Computed values

monoclinic HfO₂, interstitial nitrogen (Nᵢ), N↑ − N↓ equivalent to 1 μB at q = +2 and 0 μB at q = +1 by r2SCAN + one-dimensional multiphonon theory with HSE06 coupling (remark: the host also self-traps holes; from an extrapolated curve; such values missed their lab check badly, and real capture can be far faster) -> direct multiphonon capture cross-section at 300 K (hole capture at charge +1) 1.8e-17 cm²